First-principles data

## tetragonal zinc orthotitanate, interstitial Zn (Zn_i) diffusion, ion charge: 2, path: the easiest that leads in all three directions
r2SCAN on a learned potential's paths results
migration energy for three-dimensional diffusion: 0.29 eV

## hafnium trisulfide (P21/m, #11), (10-1) surface, S termination above 2 S, from the bulk band edges
r2SCAN+rVV10 results
ionization potential (IP): 5.97 eV

## CaAl2Si2-type BaCd2As2 (P-3m1), (10-12) surface, ending in half a plane of Ba over Cd, from the bulk band edges
HSE results
ionization potential (IP): 3.44 eV

## V0.5Ge0.5O2 (P42/mnm, #136), random solid solution
r2SCAN+U results
average sphere-integrated spin moment magnitude per V atom: 0.83 μ_B

## SrIn2S4 (Fddd), N on S's site, site 32h at 0.01 0.0 0.16
r2SCAN+rVV10 with HSE06 band edges results
ε(2+/0) − Ev: 0.46 eV
Ec − ε(2+/0): 2.76 eV
acceptor ionization energy (0/1-): 1.18 eV
Ec − ε(0/1-): 2.03 eV

## O2RbY (R-3m, #166), Rb monovacancy, in the growth limit that most favours this defect
r2SCAN with HSE06 band edges results
remark: further charges may be stable
defect formation energy of the 0 charge state for EF at the valence band edge: 1.45 eV
defect formation energy of the -1 charge state for EF at the valence band edge: 2.33 eV

## BaMg2Bi2 (P-3m1), (0001) surface, ending in half a plane of Ba over Bi, from the bulk band edges
HSE results
remark: The ionisation energy lies outside the usual range, so it may be wrong
ionization potential (IP): 1.76 eV

## Pt3Ru2 (R-3m, #166), (10-11) surface, Pt termination above Ru, Pt and Ru
r²SCAN results
work function: 5.12 eV

## CrO8P2Sb (P21/m, #11), (010) surface, 2 O termination above CrSbP2O4
r2SCAN+U results
displacement of surface oxygen atoms away from the middle of the slab: 0.00 Å

## bixbyite In2O3 (Ia-3), Hf on In's site next to a vacancy of In
HSE results
remark: the host may rearrange around Hf_In–v_In(+1)
pair binding energy (energy released on pairing) for EF at midgap: 0.53 eV

## Ge3Sc5 (P63/mcm, #193), neutral Ge monovacancy, μ_Ge at the Ge-rich limit
r²SCAN results
E_form: 3.66 eV

## O9P2Sr2Ti (Cc, #9), Sr-site La, at (0, 0.38, 0.5), Wyckoff 4a
r2SCAN with HSE06 band edges results
remark: further charges may be stable
emission bandwidth at 300 K for hole capture by a center of charge 0: 0.70 eV

## X2 phase yttrium orthosilicate, Si-site As
r2SCAN with HSE06 band edges results
ε(1+/1-) − Ev: 4.05 eV
Ec − ε(1+/1-): 2.46 eV
ε(1-/3-) − Ev: 5.26 eV
Ec − ε(1-/3-): 1.25 eV

## At5Br3K8 (R-3m, #166), Br antisite on the At site, 3b lattice site, (x, y, z) = (0, 0, 0.5), growth limit where this defect forms most easily
r2SCAN+rVV10 with HSE06 band edges results
defect formation energy of the 0 charge state for EF at the valence band edge: -0.09 eV

## La2MgO4 (Cmce), (001) surface, ending in half a plane of O over O, from the bulk band edges
HSE results
ionization potential (IP): 6.69 eV

## orthorhombic potassium calcium fluoride (Pnma, #62), F self-interstitial
r2SCAN with HSE06 band edges results
ε(1+/0) − Ev: 0.85 eV
donor ionization energy (1+/0): 8.11 eV
acceptor ionization energy (0/1-): 2.55 eV
Ec − ε(0/1-): 6.42 eV